Simulation summary

## AgBi2RuO8 [#65]
HSE06 results
calculated band gap: 0.00 eV

## C9H11O3N [#1]
HSE06 results
calculated band gap: 4.64 eV

## Mo2Rh3Zn [#123]
r2SCAN results
calculated band gap: 0.00 eV

## RbSrVF6 [Imma]
HSE06 results
calculated band gap: 3.87 eV

## infinite-layer LaNiO2
HSE06 results
calculated band gap: 0.00 eV

## YCuSb [P-6m2]
r2SCAN results
calculated band gap: 0.00 eV

## Rb4CaF6 [R-3c]
HSE06 results
calculated band gap: 7.97 eV

## K2BaPb4 [C2/c]
HSE06 results
calculated band gap: 0.00 eV

## C6H5NO7PbS [P-1]
HSE06 results
calculated band gap: 2.89 eV

## ordered Mg2RhGe0.5Si0.5 [#187]
r2SCAN results
calculated band gap: 0.00 eV

## LaGdCu2O4 [#164]
r2SCAN results
calculated band gap: 2.80 eV

## Cs2TlRhF6 [#225]
HSE06 results
calculated band gap: 4.34 eV